First-principles data

When the reaction Ru(dmpd)* + H2 → RuH* + Hdmpd on amorphous SiO2 with 4.1 OH per nm², carrying the product of O-H* + Ru(dmpd)2 → O-Ru(dmpd)* + Hdmpd (lateral cell area 1.45 nm², under 10 Pa of gas) is calculated with transition-state theory on HSE06-D3(BJ)//r2SCAN+rVV10 (remark: not checked against measurements; one patch of a glass that a learned potential made; the precursor's own reaction is doubtful; the slab has a lower form), the E_a for desorption of the gaseous product (Arrhenius, 250 °C) is 2.52 eV and the common logarithm of k_des in s⁻¹ for the volatile product at 250 °C is -3.6.

When the reaction O-H* + HfCl4 → O-HfCl3* + HCl at a full inhibitor layer of butanethiol (bound by BuSH + OH* → C4H9S* + H2O; 3.3 per nm²), less one molecule per cell, on amorphous HfO2 with 6.7 OH/nm² (lateral cell area 1.19 nm², under 10 Pa of gas) is calculated with transition-state theory on r2SCAN+rVV10 (remark: not checked against measurements; one patch of a glass that a learned potential made; the separated products may be too high; with estimated vibrations), the E_a for desorption of the gaseous product (Arrhenius, 250 °C) is 0.56 eV, the log10 of the product desorption prefactor in s⁻¹ (250 °C) is 14.2 and the common logarithm of k_des in s⁻¹ for the volatile product at 250 °C is 8.9.

When the reaction O-H* + Si(nPr)(OMe)3 → O-Si(nPr)(OMe)2* + MeOH (Si(nPr)(OMe)3 = trimethoxy(propyl)silane) on amorphous WO3 surface bearing 4.1 OH groups per square nanometer, a model of the native oxide on W metal (lateral cell area 1.46 nm², under 10 Pa of gas) is calculated with transition-state theory on optB88-vdW//r2SCAN+rVV10 (remark: not checked against measurements; an upper limit; one patch of a glass that a learned potential made), the E_a for desorption of the gaseous product (Arrhenius, 250 °C) is 0.82 eV and the common logarithm of k_des in s⁻¹ for the volatile product at 250 °C is 9.6.

When the reaction C4H10O3P* + H2O → BuPO3H2 + OH* at a full inhibitor layer of butylphosphonic acid (bound by BuPO3H2 + OH* → PC4H10O3* + H2O; 4.5 per nm²) on hydroxylated monoclinic ZrO2(-111), with 4.5 bridging OH per nm² (1.33 nm² cell, gas at 10 Pa) is calculated with transition-state theory on r2SCAN+rVV10 (remark: this method missed its lab check on layers' densities and losses; other bonds change too; the reference surface relaxed to a lower form), the E_a for desorption of the gaseous product (Arrhenius, 250 °C) is 1.53 eV, the log10 of the product desorption prefactor in s⁻¹ (250 °C) is 20.8 and the common logarithm of k_des in s⁻¹ for the volatile product at 250 °C is 6.1.

When the reaction C4H11O3Si* + H* → C4H10 + H2O3Si* at a full inhibitor layer of butyltrihydroxysilane (bound by Si(nBu)(OH)3 + OH* → SiC4H11O3* + H2O; 3.6 per nm²) on amorphous Al2O3 with 7.2 OH/nm² (1.11 nm² supercell) is calculated with transition-state theory on HSE06-D3(BJ)//r2SCAN+rVV10 (remark: r2SCAN+rVV10 missed its lab check on layers' densities and losses; one patch of a glass that a learned potential made; the slab has a lower form), the E_a for desorption of the gaseous product (Arrhenius, 250 °C) is 0.29 eV and the common logarithm of k_des in s⁻¹ for the volatile product at 250 °C is 12.6.

When the reaction Mo-[C3H7Si]* + MoCl5 → Mo-MoCl4* + [C3H7Si]Cl at a full inhibitor layer of trichloro(propyl)silane (bound by Si(nPr)Cl3 → SiC3H7* + 3 Cl*; 2.0 per nm²) on clean molybdenum (110) surface (lateral cell area 1.54 nm², under 10 Pa of gas) is calculated with transition-state theory on rev-vdW-DF2//r2SCAN+rVV10 (remark: not checked against measurements; its electronic state is in doubt; other bonds change too; with estimated vibrations), the E_a for desorption of the gaseous product (Arrhenius, 400 °C) is 1.68 eV and the common logarithm of k_des in s⁻¹ for the volatile product at 400 °C is 6.3.

We ran transition-state theory on HSE06-D3(BJ)//r2SCAN+rVV10 on the reaction NH2* + BuSH → SBu* + NH3 (BuSH = butanethiol) on AlN(0001) surface terminated by NH2 on three quarters of the top Al and by NH3 on the remaining quarter (lateral cell area 1.00 nm², under 10 Pa of gas) (remark: not checked against measurements; the polar slab has an unscreened field) and found that its E_a for desorption of the gaseous product (Arrhenius, 250 °C) is 0.17 eV and its common logarithm of k_des in s⁻¹ for the volatile product at 250 °C is 12.1.

We ran transition-state theory on optB88-vdW//r2SCAN+rVV10 on the reaction N-H* + Si2Cl6 → N-Si(SiCl3)Cl2* + HCl on a-Si3N4 surface bearing 4.3 NH2 groups and 4.3 NH groups per nm² (lateral cell area 1.16 nm², under 10 Pa of gas) (remark: not checked against measurements; its edge-sharing tetrahedra may be unusually reactive; one patch of a glass that a learned potential made; the adsorbed by-product has given its proton to another atom; the slab has a lower form) and found that its E_a for desorption of the gaseous product (Arrhenius, 250 °C) is 0.67 eV and its common logarithm of k_des in s⁻¹ for the volatile product at 250 °C is 10.0.

When the reaction C4H7O* + H2 → butanal + H* at a full inhibitor layer of butanal (bound by butanal → C4H7O* + ½ H2; 4.0 per nm²) on clean tungsten (110) surface (lateral cell area 1.48 nm², under 10 Pa of gas) is calculated with transition-state theory on optB88-vdW//r2SCAN+rVV10 (remark: r2SCAN+rVV10 missed its lab check on layers' densities and losses), the E_a for desorption of the gaseous product (Arrhenius, 250 °C) is 2.15 eV and the common logarithm of k_des in s⁻¹ for the volatile product at 250 °C is -1.8.

We ran transition-state theory on HSE06-D3(BJ)//r2SCAN+rVV10 on the reaction O-H* + Hf(NMe2)4 → O-Hf(NMe2)3* + HNMe2 (Hf(NMe2)4 = tetrakis(dimethylamido)hafnium) at a full inhibitor layer of aniline (bound by aniline + OH* → C6H6N* + H2O; 2.7 per nm²), less one molecule per cell, on a-MoO3 with 4.1 OH/nm² (Mo native oxide model) (lateral cell area 1.46 nm², under 10 Pa of gas) (remark: not checked against measurements; one patch of a glass that a learned potential made; with estimated vibrations) and found that its E_a for desorption of the gaseous product (Arrhenius, 250 °C) is 1.08 eV and its common logarithm of k_des in s⁻¹ for the volatile product at 250 °C is 8.4.

We ran transition-state theory on optB88-vdW//r2SCAN+rVV10 on the reaction [C2F3O2]* + Ru(tmm)(CO)3 → [C2F3O2]Ru(tmm)(CO)2* + CO (Ru(tmm)(CO)3 = tricarbonyl(trimethylenemethane)ruthenium) at a full inhibitor layer of CF3COOH (bound by CF3COOH → C2O2F3* + ½ H2; 6.1 per nm²) on clean copper (111) surface (lateral cell area 1.48 nm², under 10 Pa of gas) (remark: not checked against measurements; with estimated vibrations) and found that its E_a for desorption of the gaseous product (Arrhenius, 250 °C) is 0.23 eV and its common logarithm of k_des in s⁻¹ for the volatile product at 250 °C is 11.8.

When the reaction Ru(tmm)(CO)3 → Ru(tmm)(CO)2* + CO (Ru(tmm)(CO)3 = tricarbonyl(trimethylenemethane)ruthenium) on Si(100)-(2×1) with H-Si-Si-H surface dimers (one H per dimer atom) (lateral cell area 1.18 nm², under 10 Pa of gas) is calculated with transition-state theory on optB88-vdW//r2SCAN+rVV10 (remark: not checked against measurements; with estimated vibrations), the E_a for desorption of the gaseous product (Arrhenius, 250 °C) is 0.17 eV and the common logarithm of k_des in s⁻¹ for the volatile product at 250 °C is 11.0.

When the reaction O-H* + SiMe3(NMe2) → O-SiMe3* + HNMe2 (SiMe3(NMe2) = (dimethylamino)trimethylsilane) on OH-covered wurtzite CoO(0001) (5.7 bridging OH/nm²) as a model for the native oxide on Co (lateral cell area 1.40 nm², under 10 Pa of gas) is calculated with transition-state theory on r2SCAN+rVV10 (remark: not checked against measurements; with estimated vibrations), the E_a for desorption of the gaseous product (Arrhenius, 250 °C) is 0.39 eV, the log10 of the product desorption prefactor in s⁻¹ (250 °C) is 16.3 and the common logarithm of k_des in s⁻¹ for the volatile product at 250 °C is 12.5.

When the reaction O-H* + RuCpEt(CO)2 → O-Ru(C5H5)(CO)2* + C2H6 (RuCpEt(CO)2 = dicarbonyl(cyclopentadienyl)(ethyl)ruthenium) on amorphous Ta2O5 with 4.7 OH/nm² (lateral cell area 1.27 nm², under 10 Pa of gas) is calculated with transition-state theory on r2SCAN+rVV10 (remark: not checked against measurements; one patch of a glass that a learned potential made; the slab has a lower form), the E_a for desorption of the gaseous product (Arrhenius, 250 °C) is 0.15 eV, the log10 of the product desorption prefactor in s⁻¹ (250 °C) is 14.0 and the common logarithm of k_des in s⁻¹ for the volatile product at 250 °C is 12.5.

We ran transition-state theory on optB88-vdW//r2SCAN+rVV10 on the reaction C5H7O2* + NH3 → Hacac + NH2* at a full inhibitor layer of acetylacetone (enol) (bound by Hacac → C5H7O2* + ½ H2; 2.5 per nm²) on clean ruthenium (0001) surface (lateral cell area 1.57 nm², under 10 Pa of gas) (remark: r2SCAN+rVV10 missed its lab check on layers' densities and losses) and found that its E_a for desorption of the gaseous product (Arrhenius, 250 °C) is 0.85 eV and its common logarithm of k_des in s⁻¹ for the volatile product at 250 °C is 11.7.